Task: estimate the DD-RSH-CAM result for B-site Ti (TiB) in hexagonal BN.
Answer: distance from the Ti atom to its nearest neighbour, N (charge +1) 1.79 Å, displacement of the Ti atom from the lattice site (charge +1) 0.94 Å, distance from the Ti atom to its nearest neighbour, N (charge 0) 1.88 Å, displacement of the Ti atom from the lattice site (charge 0) 1.07 Å, distance from the Ti atom to its nearest neighbour, N (charge -1) 1.94 Å and displacement of the Ti atom from the lattice site (charge -1) 1.22 Å

Q: What does harmonic transition-state theory on optB88-vdW//rev-vdW-DF2 give for the Langmuir–Hinshelwood step Ta(CH3CH(CH2)CH3)Br4(ad) + H(ad) → TaBr4(ad) + CH3CH(CH3)CH3(ad) on Al3Ta(110) with Al termination (remark: the same calculation in rev-vdW-DF2 missed its lab check on barriers)?
A: The log10 of the forward rate constant in s⁻¹ (200 °C, per site at unit coverages) is 8.6, the log10 of the forward rate constant in s⁻¹ (300 °C, per site at unit coverages) is 9.5, the log10 of the forward rate constant in s⁻¹ (400 °C, per site at unit coverages) is 10.1 and the log10 of the backward rate constant in s⁻¹ (300 °C, per site at unit coverages) is -6.6.

Task: estimate the ωB97M-V//ωB97X-D3(BJ) result for the gas-phase dissociation InMe2(SH)⁺ → InMe(SH) + CH3⁺ (remark: not checked against measurements).
Answer: dissociation energy at 0 K 3.84 eV

Q: What does r²SCAN-D4//ωB97X-D3(BJ) give for H-atom loss on electron ionization of gaseous CoH(CO)2 (products: Co(CO)2⁺ + H + 2 e⁻) (remark: not checked against measurements)?
A: The thermochemical threshold energy at 0 K is 9.53 eV.

Q: What does r²SCAN+rVV10 give for the reaction GeCl4(g) → GeCl3* + Cl* (dissociative adsorption) at two neighbouring top atoms (bare Si and bare Si) on H-covered Si(111) surface, apart from the reacting sites (cell cross-section 1.15 nm² parallel to the surface)?
A: The zero-point correction to the activation barrier (from the adsorbed state) is -0.02 eV, the zero-point correction to the transition-state energy (relative to the separated reactants) is -0.02 eV, the zero-point correction to the adsorption energy before reaction is 0.01 eV and the zero-point correction to the reaction energy (from the separated reactants to the product) is 0.03 eV.

Task: estimate the r²SCAN+rVV10 result for a Se atom (bonded to 2 Ni and 2 Al of the surface) of reacted H2Se (split into Se (on Al and Ni) and 2 × H (on Ni)) on pristine NiAl(110) (at a coverage of 1.08/nm²) (remark: other products may be lower).
Answer: bond length Se-Ni (to the surface) 2.41 Å, bond length Se-Al (to the surface) 2.54 Å and height above the adsorbate-free surface's top heavy atom 1.6 Å

Task: estimate the harmonic transition-state theory on RPBE//rev-vdW-DF2 result for the reaction Zn(C2H5)2F* → Zn(C2H5)F* + C2H5* on Mo(110) (remark: a bond is so stretched that an adsorbate may be little more than its pieces; only an estimate, as no saddle converged).
Answer: log10 of the forward rate constant in s⁻¹ (200 °C) 10.6, log10 of the forward rate constant in s⁻¹ (300 °C) 10.8 and log10 of the forward rate constant in s⁻¹ (400 °C) 11.0

Q: What does DD-RSH-CAM give for Al-site Ta (TaAl) in corundum (Al2O3) (remark: spin-orbit coupling matters here, and is left out; less sure for a partly filled d or f shell; the host's gap may be too wide)?
A: The transition level above valence band (-1/-2) is 9.13 eV and the transition level below conduction band (-1/-2) is 0.85 eV.

Q: What does r²SCAN with a full core hole give for an O atom (neighbours Zn at 1.91 Å (which has 4 O), Zn at 2.06 Å (5 O), In at 2.09 Å (5 O), In at 2.28 Å (6 O)) in amorphous InGaZnO4 (defect-free, quenched sample 6, 1 eV broadening, energy scale calibrated to ZnO's measured peak) (remark: not checked against measurements; a learned potential made the glass)?
A: The peak cross-section of the O K-edge absorption (1st of 4 peaks) is 1.13 Mb, the peak cross-section of the O K-edge absorption (2nd of 4 peaks) is 0.61 Mb, the peak cross-section of the O K-edge absorption (3rd of 4 peaks) is 0.64 Mb and the peak cross-section of the O K-edge absorption (4th of 4 peaks) is 0.64 Mb.

Q: What does optB88-vdW//rev-vdW-DF2 give for Al(CH3)2Cl2(ads) → Al(CH3)Cl2(ads) + CH3(ads) on mixed-terminated (Al/Co) CoAl(110) (remark: the same calculation in rev-vdW-DF2 missed its lab check; a bond is so stretched that an adsorbate may be little more than its pieces; a pose with a barely broken bond is lower; the barrier may be too low, as DFT didn't follow the whole path; no saddle, as the path falls straight to the products)?
A: The energy of the proposed path's top above the adsorbed reactant is 0.35 eV.

Q: What does r²SCAN give for an extra K atom in FSG dielectric (SiOF) (7% F) (q = +1, ensemble mean over amorphous models, lowest-energy site in each) (remark: the glass is a bond-switching model)?
A: The Bader charge of K is 0.93 e and the net spin moment is 0 μB.

Task: estimate the transition-state theory on optB88-vdW//r²SCAN+rVV10 result for tricarbonyl(2,3-dimethylbutadiene)ruthenium adsorbed on a full inhibitor layer of trimethoxy(propyl)silane (bound by Si(nPr)(OMe)3 + H* → SiC5H13O2* + CH4O; 2.8 per nm²), less one molecule per cell, on amorphous SiO2 with 4.1 OH per nm² (1.45 nm² cell) (remark: not checked against measurements; one patch of a glass that a learned potential made; the slab has a lower form; with estimated vibrations).
Answer: Arrhenius activation energy of molecular desorption (250 °C) 1.07 eV, log10 of the rate constant of molecular desorption in s⁻¹ (150 °C) 5.7, log10 of the rate constant of molecular desorption in s⁻¹ (250 °C) 8.1 and log10 of the rate constant of molecular desorption in s⁻¹ (350 °C) 9.8

Task: estimate the r²SCAN+rVV10 with HSE06 band edges result for O on P's site in zinc-blende InP (F-43m) (in the growth that favours it most, with chemical potentials relative to the elements of -3.3 eV for O and -0.71 eV for P) (remark: not converged with the cell's size; not checked against measurements).
Answer: formation energy with Fermi level at valence band top (charge 0) 1.94 eV

Task: estimate the r²SCAN result for interstitial C at the Σ5 (310)[001] symmetric tilt grain boundary in CsCl-type RhAl (most stable site, one solute atom per 0.84 nm²).
Answer: shortest C-Al distance from the solute 2.16 Å, shortest C-Rh distance from the solute 2.26 Å, Bader charge of the C solute -2.44 e and Voronoi volume of the C solute 9.6 Å³

Task: estimate the HSE06 (relaxed in HSE06) result for substitutional N on the O site in amorphous In-Ga-O (In:Ga = 1:5) (O site, d(Ga–O) = 1.84, 1.84, 1.92 Å in the defect-free cell) (remark: a learned potential made the glass; not checked against measurements, and a related check on crystals missed; one site in one model; includes a lasting rearrangement of the glass).
Answer: effective correlation energy U -0.30 eV

Q: What does transition-state theory on optB88-vdW//r²SCAN+rVV10 give for the reaction C3H9Si* + H2 → C3H10Si + H* at a full inhibitor layer of (dimethylamino)trimethylsilane (bound by SiMe3(NMe2) + H* → SiC3H9* + C2H7N; 2.0 per nm²) on beta-Si3N4 (0001) with 6.0 OH and 6.0 NH groups per nm² (1.50 nm² supercell, gas pressure 10 Pa) (remark: r2SCAN+rVV10 missed its lab check on layers' densities and losses; the slab has a lower form)?
A: The Arrhenius activation energy of the reaction from the adsorbed state (250 °C) is 2.63 eV, the log10 of the rate constant of the reaction from the adsorbed state in s⁻¹ (250 °C) is -15.8, the log10 of the reverse rate constant in s⁻¹ (250 °C) is -2.1, the Arrhenius activation energy of desorption of the gaseous product (250 °C) is 0.47 eV, the log10 of the rate constant of desorption of the gaseous product in s⁻¹ (250 °C) is 11.2 and the log10 of the reaction probability per collision (250 °C) is -27.9.